## 4H-SiC(0001), with one OH on each top Si atom, reaction O-H* + SiMe3(NMe2) → O-SiMe3* + HNMe2 (SiMe3(NMe2) = (dimethylamino)trimethylsilane), 0.98 nm² cell
r2SCAN+rVV10 results
remark: not checked against measurements; on the hexagonally stacked one of this polytype's two terraces
reaction energy from the separated reactants to the adsorbed products: -0.80 eV
overall reaction energy, separated reactants to separated products: -0.40 eV
byproduct desorption energy, E_des: 0.39 eV

## α-AlF3(01-12) at its sixfold-coordinated site, ligand transfer F* + BCl3 → Cl* + BFCl2, which hands Cl to a top Al atom (originally bonded to 6 F; already with 1 Cl in place of as many F), surface unit cell of 1.92 nm²
rev-vdW-DF2//r2SCAN+rVV10 results
remark: not checked against measurements; the ligand ends on another atom
overall reaction energy, separated reactants to separated products: -0.21 eV

## pristine Ru(0001), reaction Hf(OtBu)4 → C16H35HfO4* + H* (by C-H scission; Hf(OtBu)4 = tetrakis(tert-butoxo)hafnium) at a full inhibitor layer of trimethoxy(propyl)silane (bound by Si(nPr)(OMe)3 → SiC6H15O3* + ½ H2; 1.9 per nm²), 1.57 nm² surface unit cell
optB88-vdW//r2SCAN+rVV10 results
remark: not checked against measurements; the inhibitors move aside, over an unknown barrier
reaction energy from the separated reactants to the adsorbed products: -0.28 eV

## the reaction MoO(HCl)(NH)Cl* → MoO(NH)Cl* + HCl* on Mo/N-terminated β-Mo2N(001)
rev-vdW-DF2 results
remark: this method puts whole depositions too far uphill
ΔE_rxn (species adsorbed separately): -0.01 eV

## H2O* + F* -> HF* + OH* on Mo (111)
rev-vdW-DF2 results
remark: not checked against measurements
ΔE_rxn (species adsorbed separately): 0.45 eV

## disordered RuO2/Ru(0001) with 3.8 OH nm⁻², a stand-in for ruthenium's native oxide, reaction O-H* + SiMe2(NMe2)2 → O-SiMe2(NMe2)* + HNMe2 (SiMe2(NMe2)2 = bis(dimethylamino)dimethylsilane), 1.57 nm² surface unit cell
RPBE//r2SCAN+rVV10 results
remark: not checked against measurements; its electronic state is in doubt; one patch of a glass that a learned potential made
overall reaction energy, separated reactants to separated products: -0.34 eV

## amorphous HfO2 with 6.7 OH per nm², reaction [C2H5S]* + Hf(NMe2)4 → NMe2* + [C2H5S]Hf(NMe2)3 (Hf(NMe2)4 = tetrakis(dimethylamido)hafnium) at a full inhibitor layer of ethanethiol (bound by EtSH + OH* → C2H5S* + H2O; 3.3 per nm²), less one molecule per cell,, 1.19 nm² cell
rev-vdW-DF2//r2SCAN+rVV10 results
remark: not checked against measurements; one patch of a glass that a learned potential made; the separated products may be too high
overall reaction energy, separated reactants to separated products: 0.30 eV

## amorphous SiO2 of ordinary density, built by bond switching, reaction Si-O + NH3 → Si-NH2 + H-O of one molecule with one Si-O bond, at one 1.62 Å bond picked as typical, with the attacked Si bonded to 4 O, and the leaving O to 2 Si at an angle of 157° to the bond
r2SCAN+rVV10 results
remark: this method missed its lab check on reaction energies; the glass is a bond-switching model
reaction energy ΔE referenced to the isolated molecule and the bare glass, negative if favorable: 1.26 eV

## dissociation of adsorbed C2H5 into adsorbed CH3 and CH2 on Ni/Si-terminated NiSi(010) (lattice parameters b < a < c)
rev-vdW-DF2 results
remark: not checked against measurements
ΔE_rxn (species adsorbed separately): -0.39 eV

## amorphous Si3N4 film surface with NH2 and NH site densities of 4.3 and 4.3 nm⁻², respectively, reaction Ru(C6H6)(chd) → Ru(C6H6)* + chd (Ru(C6H6)(chd) = (benzene)(1,3-cyclohexadiene)ruthenium) at a full inhibitor layer of acetic acid (bound by AcOH + NH2* → C2H3O2* + NH3; 4.3 per nm²), less one molecule per cell,, 1.16 nm² surface unit cell
optB88-vdW//r2SCAN+rVV10 results
remark: not checked against measurements; its edge-sharing tetrahedra may be unusually reactive; one patch of a glass that a learned potential made; the slab has a lower form
overall reaction energy, separated reactants to separated products: 1.70 eV

## elementary step BHCl2* + * → BHCl* + Cl* on Rh(111)
rev-vdW-DF2 results
remark: not checked against measurements
ΔE_rxn (species adsorbed separately): -0.24 eV

## the reaction WF5* + AlH3F* → WHF5* + AlH2F* on W(110)
optB88-vdW//rev-vdW-DF2 results
remark: this method puts whole depositions too far uphill
ΔE_rxn (species adsorbed separately): 1.04 eV

## elementary step CH3OH* + * → CH2OH* + H* on Ir(111)
r2SCAN+rVV10//rev-vdW-DF2 results
remark: not checked against measurements
ΔE_rxn (species adsorbed separately): -0.32 eV

## the reaction HCN* → CN* + H* on Sc/Si-terminated ScSi(010) (axes c < a < b)
rev-vdW-DF2 results
remark: not checked against measurements; the program warned about an electronic state
ΔE_rxn (species adsorbed separately): -0.59 eV

## bare Pt(111), reaction [C4H9S]* + MoO2Cl2 → Cl* + [C4H9S]MoO2Cl at a full inhibitor layer of butanethiol (bound by BuSH → C4H9S* + ½ H2; 5.4 per nm²), less one molecule per cell,, 1.67 nm² cell
r2SCAN+rVV10 results
remark: not checked against measurements; the separated products may be too high
overall reaction energy, separated reactants to separated products: 1.32 eV

## H-terminated Si(110) (one H per surface Si atom), etch step (*Si)(*SiH)SiCl2 → the surface without it + SiCl2(g) (SiCl2 leaving; once the site has reacted with 1 HCl), 1.25 nm² supercell
HSE06-D3(BJ)//r2SCAN+rVV10 with a ωB97M-V cluster correction results
remark: not checked against measurements
reaction energy (to the adsorbed products, before desorption): 1.00 eV